{"formula": "BaAg2GeS4", "sg": "I-42m", "xc": "HSE06 with spin-orbit coupling where it matters, at 300 K", "HSE06 density-of-states hole mass mdh [mₑ]": 0.56}
{"formula": "Be4 S3 Te1", "sg": "Pmn2₁, #31", "xc": "HSE06 with spin-orbit coupling where it matters, at 300 K", "HSE06 density-of-states hole mass mdh [mₑ]": 0.73}
{"formula": "ZnBe3Se4", "sg": "P3m1", "xc": "HSE06 with spin-orbit coupling where it matters, at 300 K", "HSE06 density-of-states hole mass mdh [mₑ]": 0.80}
{"formula": "Be2 Cd1 Te4 Zn1", "sg": "Pc, #7", "case": "carriers: holes", "xc": "HSE06 with spin-orbit coupling where it matters, at 300 K", "HSE06 density-of-states hole mass mdh [mₑ]": 0.43}